Simulation summary

| formula | space group | case | theory | work function [eV] |
|---|---|---|---|---|
| InGa4 | P4/nbm | (100) surface, 5.7 Å film | PBE | 4.2 |
| ordered W0.5Mo0.5Si2 | - | (100)-oriented slab, about 8 Å thick ({001} on the underlying tetragonal axes), with Al for the outermost Si | PBEsol | 3.3 |
| orthorhombic TaNb2N3 | #38 | (010) facet, 8.9 Å film | PBE | 4.2 |
| PdNiGe2 | Pmn21 | (100) surface, 7.0 Å film | PBE | 4.5 |